Cu(100) (clean surface), surface Cu atom (bonded to 8 Cu, and to N of the adsorbate; 0.1 Å above the adsorbate-free surface's top heavy atom; one of 2 alike) beside the adsorbed product of the step NH3 → NH2* + H* (NH3 dissociates at a bond to H), surface coverage 0.99 nm⁻² by RPBE ΔSCF on r²SCAN+rVV10 geometries (remark: the product may have lower forms) => Cu 2p3/2 BE (vs. E_F, one-point calibration to experiment) 932.40 eV, Cu 2p3/2 binding energy shift relative to the substrate peak -0.41 eV
pristine Cu₂O (111) facet, surface Cu atom (bonded to 2 O; 0.7 Å below the adsorbate-free surface's top heavy atom) beside reacted GaMe3 (split into C2H6Ga (on O) and CH3O (with O from the slab, with no bond to the surface)), surface coverage 0.81 nm⁻² by HSE06 ΔSCF on r²SCAN+rVV10 geometries (remark: its lab check passed, but had no case like this; another termination may be more stable; the surface is metastable, as it has a lower form; includes a rearrangement of the slab; its calibration, in a metal, may not carry over; other products may be lower; less sure for a transition metal in a compound) => E_B(Cu 2p3/2) (adsorbate-free surface E_vac = 0, calibrated to one experimental line) 937.69 eV